Simulation summary

- amorphous SiO2 with one OH group to six Si (modelled as Si36O75H6), one Cl2 molecule, at one cell's bottleneck, centred 2.2 Å from the nearest atom of the undisturbed glass, closest contact Cl to H 2.75 Å: transition-state theory on r2SCAN+rVV10 (remark: not checked against measurements; the glass is a bond-switching model; uncertain by an order of magnitude or more; a real film may be far more permeable) decadic logarithm of the gas permeability coefficient in mol·m⁻¹·s⁻¹·Pa⁻¹ for that cell at infinite dilution and 200 °C -23.5, decadic logarithm of the gas permeability coefficient in mol·m⁻¹·s⁻¹·Pa⁻¹ for that cell at infinite dilution and 400 °C -21.3